First-principles data

1. amorphous HfO₂ bearing 6.7 fluorine atoms per square nanometer, surface Hf atom (bonded to 5 O and F, and to N of the adsorbate; 3.4 Å below the adsorbate-free surface's top heavy atom) beside intact adsorbed SiMe2(NMe2)2, θ = 0.84 nm⁻²: PBEsol ΔSCF on r²SCAN+rVV10 geometries (remark: its lab check passed, but had no case like this; one small patch, and a learned potential made the glass; the surface is metastable, as it has a lower form; its calibration, in a metal, may not carry over; less sure for a transition metal in a compound) core-level Hf 4f7/2 binding energy (from the vacuum level of the adsorbate-free surface, calibrated to one measured line) 21.96 eV